* boron nitride (F$\bar{4}$3m), primary B recoil, PKA coordinated by 4 N, 184-atom supercell, 0 K, recoil direction [-1 0.15 0.55], 46° from the direction to a bonded neighbor, impact parameter 0.7 Å with the N atom 2.9 Å ahead, single trajectory, PKA energy 97.2 eV: RPBE on r2SCAN geometries (remark: not checked against measurements) stored energy E$_{stored}$ of the displacement damage after structural relaxation 15.28 eV
* freestanding (001)-oriented antipolar Pbca ZrO$_{2}$ thin film with a thickness of 6 cation layers, 10.1 × 5.3 × 5.1 Å indexing cell, bare, 1 Zr replaced by Ti per 53 Å² cell, dopants in the top cation layer: r2SCAN on r2SCAN+rVV10 geometries (remark: the same calculation in r2SCAN+rVV10 missed its lab check) segregation energy relative to the slab center (negative = favorable) -0.924 eV per Ti
* bare Pnma-NiSi(010) (shortest cell edge along b), N atom (in C6H18N3Sn; bonded to 2 C and Sn, and to Si of the surface; N-C 1.49 Å, N-Sn 2.30 Å, N-surface Si 1.89 Å) of reacted Sn(NMe2)4 (split into C6H18N3Sn (on Ni and Si) and C2H6N (on Si)), 0.44 nm⁻² coverage: r2SCAN ΔSCF on r2SCAN+rVV10 geometries (remark: not checked against measurements; the thin slab distorts; the surface is metastable, as it has a lower form; other products may be lower) vacuum-referenced N 1s binding-energy shift (using the adsorbate-free surface work function) relative to N bonded to 2 C and Sn in gaseous Sn(NMe2)4 0.80 eV, initial-state ΔBE of N 1s (reference: N bonded to 2 C and Sn in Sn(NMe2)4 vapor, work function of the adsorbate-free surface added) 2.96 eV, final-state (screening) part of the N 1s shift (relative to N bonded to 2 C and Sn in gaseous Sn(NMe2)4, after adding the adsorbate-free surface's work function) -2.16 eV
* Si vacancy with added H near the interface of nitrided SiO2 on 4H-SiC(11-20), depth 2.2 Å in 4H-SiC, interface 1: HSE06 (remark: one site in one model; shallow levels aren't counted; the passivant doesn't stay bonded at the defect; the defect moves or rebonds away from this site; includes a wider rearrangement of the stack; its rebonding leaves an atom further out short of a bond; its depth differs with its charge; a broken-symmetry spin state) lowest-formation-energy charge state with the Fermi level at the valence band edge of 4H-SiC 3 e, defect charge state with the Fermi level at the conduction band edge of 4H-SiC -3 e
* zinc oxide (P6$_{3}$mc), wurtzite phase, tensile loading in the [2$\bar{1}$$\bar{1}$0] direction under 8 GPa constant confining pressure, remaining stresses relaxed, stress and strain measured from the hydrostatically compressed state: r2SCAN minimum eigenvalue of the acoustic tensor at 13.1% tensile strain 9.0 GPa
* hexagonal lanthanum oxide, N at the O position ($\mathrm{N_{O}}$), spin state with total moment 0 μB for defect charge +1 and 1 μB for defect charge 0, metastable form of the defect at charge +1: HISS (remark: one charge is never the lowest (negative U); a lower electronic state was found) configuration-coordinate difference ΔQ between the q = +1 and q = 0 equilibrium geometries 2.95 amu^½ Å, maximum atomic displacement between charge states +1 and 0 0.11 Å
* NO adsorbed on Rh(111) precovered with 9.9 CO per nm², 1.01 nm² cell: rev-vdW-DF2 (remark: this method missed its lab check on clean surfaces) adsorption energy, with more negative values meaning stronger binding -2.09 eV, shift in adsorption energy vs. the clean surface (positive if weaker) 0.59 eV
* polar orthorhombic hafnium oxide (Pca2$_{1}$), pair made of an interstitial H atom and Mg at the Hf position ($\mathrm{H_{i}}$–$\mathrm{Mg_{Hf}}$), charge 0, spin 1/2, about C1 symmetry, nucleus: Hf with 7 O at 2.02 to 2.27 Å, 2.27 Å from the atom with the most spin: DD-PBE0 on HSE06 geometries (remark: this charge is never the stable one; the electron may be partly the host's own) integrated spin magnetization in the atom's Voronoi volume -0.011 electrons
* amorphous ternary oxide containing indium and zinc in a mole ratio of 1 to 1, O atom (bonded to 2 In and 2 Zn; 3.20 Å from the defect) at interstitial H (charge -1; as a hydroxyl; nearest metals Zn at 2.5 Å, Zn at 2.6 Å, Zn at 2.7 Å, In at 2.9 Å and Zn at 3.2 Å): LAK on r2SCAN geometries (remark: such values missed their lab check; a learned potential made the glass; it may ionize in a larger cell; metals trap two of the electrons, and in HSE06 such forms are almost never as stable as charge +1) ¹⁷O quadrupole coupling constant (C_Q) 2.35 MHz
* F on O's site in amorphous In-Ga oxide (In:Ga = 1:5), mean over sites: r2SCAN (remark: a learned potential made the glass; not checked against measurements; a lower hop is often missed; one hop doesn't show how mobile it is) minimum single-hop activation energy for F migration, q = +1 1.34 eV
* 4H-silicon carbide, pair made of F at the C position and a C-on-Si antisite defect ($\mathrm{F_{C}}$–$\mathrm{C_{Si}}$), on a hexagonal Si lattice site and a quasi-cubic C lattice site, total spin moment 0 μB in the +1 charge state and 1 μB in the 0 charge state: HSE06 (remark: may be a broken-symmetry spin state) configuration-coordinate difference ΔQ between the q = +1 and q = 0 equilibrium geometries 4.83 amu^½ Å, maximum atomic displacement between charge states +1 and 0 0.77 Å
* surface of dried amorphous SiO$_{2}$, with exposed Si atoms under strain and 1.4 free OH per square nanometre, N atom (bonded to H, C and Si; accepting an H bond from O, donating an H bond to O) of intact adsorbed SiH2(NHtBu)2, 0.69 nm⁻² coverage: r2SCAN+rVV10 (remark: one small patch, and a learned potential made the glass; the surface is metastable, as it has a lower form) N-H bond distance 1.02 Å, N-C bond distance 1.49 Å, N-Si bond distance 1.72 Å, acceptor···H separation in the H bond accepted from O–H 1.90 Å, H···O distance of the donated hydrogen bond 2.26 Å, vertical position with respect to the top non-H surface atom prior to adsorption 1.2 Å